Computed values

In experiments on SrHfO3 (monoclinic), the formation enthalpy is -1783.6 kJ/mol (298 K). With r2SCAN, we obtain for tetragonal strontium hafnate (space group I4/mcm) (remark: doubtful: it includes the strain energy of another functional's geometry) a formation energy of -3.74 eV per atom.
With PBE, we obtain for Ag2IBr (space group P4/nmm) a formation energy of -0.33 eV per atom.
With PBEsol, we obtain for Sc₄Al₃N₇ (space group R3̄m) (ordered, space group R3̄m, 14% unlike pairs) a formation energy of -1.72 eV per atom.
Calculations on Ni9Al2Ge (space group P-3m1) with SevenNet-l3i5 (machine-learned potential) yield a formation energy of -0.41 eV per atom.
With PBEsol+D3, we obtain for spinel magnesium gallate (remark: doubtful: it includes the strain energy of another functional's geometry) a formation energy of -2.33 eV per atom.
With PBE+U, we obtain for Li₂Cu₄FeO₄ (space group P4₂/nmc) a formation energy of -1.06 eV per atom.
Calculations on ordered AcZn₀.₅Hg₀.₅ (space group Fm3̄m) with PET-OMat-S (machine-learned potential) yield a formation energy of -0.35 eV per atom.
With LAK, we obtain for MgZn₂S₃ (space group Imm2) (remark: doubtful: it includes the strain energy of another functional's geometry) a formation energy of -1.30 eV per atom.
With PET-OMat-S (machine-learned potential), we obtain for Na₂PdH₄ (space group I4/mmm) a formation energy of -0.28 eV per atom.
Calculations on ordered CdS₀.₇₅Se₀.₂₅ (space group P3m1) with LDA yield a formation energy of -0.63 eV per atom.
With PET-OMat-S (machine-learned potential), we obtain for Hf₂Ti₂CrC₅ (space group R3̄m) a formation energy of -0.66 eV per atom.
With MACE-MPA-0 (machine-learned potential), we obtain for Be3MgO4 (space group I-42m) a formation energy of -2.76 eV per atom.
Calculations on GaSbPAs (space group R3m) with r2SCAN yield a formation energy of -0.05 eV per atom.
Calculations on Fe₂Ga (space group Cmmm) with PBEsol yield a formation energy of 0.00 eV per atom.
With PBE, we obtain for PbBi2SnO6 (space group P4/mmm) a formation energy of -0.81 eV per atom.
Calculations on ScVZn₂ (space group P4/mmm) with PBEsol yield a formation energy of -0.07 eV per atom.
Calculations on Mn₇Rh₂AgO₁₂ (space group C2) with PBE+U yield a formation energy of -1.62 eV per atom.
With PBEsol, we obtain for Ga₄AsSb₂P (space group Pm) (remark: doubtful: it includes the strain energy of another functional's geometry) a formation energy of -0.19 eV per atom.
With PBE, we obtain for Ag₂Cu₂In₃Sn (space group Pmm2) a formation energy of 0.02 eV per atom.
Calculations on ordered Sn₀.₅Ge₀.₅Se (space group P4/nmm) with r2SCAN (remark: doubtful: it includes the strain energy of another functional's geometry) yield a formation energy of -0.10 eV per atom.
Calculations on TiNbGeSi₃ (space group C222) with PBEsol yield a formation energy of -0.60 eV per atom.
Calculations on HfZrTi₂W₈ (space group P3m1) with PET-OMat-S (machine-learned potential) yield a formation energy of -0.02 eV per atom.
Calculations on Cs4V5O12 (space group P-3m1) with PBE+U yield a formation energy of -2.12 eV per atom.
Calculations on HfZr₂N₃ (space group Immm) with r2SCAN yield a formation energy of -1.93 eV per atom.